As1 Ba3 N1 [P63/mmc, hexagonal] / r2SCAN+rVV10 / Bader partial charge averaged over Ba sites: 1.23 e / Bader partial charge averaged over As sites: -1.93 e / Bader partial charge averaged over N sites: -1.77 e
K3NaNp2O6 [C2/c] / r²SCAN / ΔE_hull: 0.0 meV per atom / E_coh per atom: 5.10 eV atom⁻¹ / crystal density: 5.92 g cm⁻³
As1 Sc5 Se4 [Immm, orthorhombic] / r²SCAN / interband imaginary permittivity ε″ at 3 eV: 4.6 / interband imaginary permittivity ε″ at 5 eV: 8.8
Ni1 Pt3 Si4 Y2 [P-4m2, tetragonal] / r²SCAN / yttrium electric field gradient (Vzz): 3.31 ×10²¹ V/m² / quadrupole asymmetry parameter for yttrium: 0.16 / nickel electric field gradient (Vzz): 0.11 ×10²¹ V/m² / quadrupole asymmetry parameter for nickel: 0.00 / Ni quadrupolar coupling constant CQ (absolute value): 0.427 MHz / highest Ni NQR frequency: 0.213 MHz